{"formula": "monoclinic GeSi₄H₂Cl", "sg": "No. 12", "xc": "r2SCAN+rVV10", "bulk modulus [GPa]": 28}
{"formula": "ScMg3", "sg": "I-43m", "xc": "BEEF-vdW", "net magnetic moment [μB/atom]": 0.00}